K2O6TeTi (Fm-3m) by mBJ => median optical excitation energy 6.934 eV
MoP4Ta2Zr (Pmm2), cell parameters taken from Ta2NbMoP4 by HSE06 hybrid DFT => calculated bandgap 0.0 eV
AgAl2Au2Sr (P-3m1) by DFT (PBEsol) => atomic volume 21 Å³ per atom
Cu2ZnSiSSe3 (Cm), +0.8% biaxial strain in the (001) plane by r2SCAN meta-GGA => atomic volume 20 Å³ per atom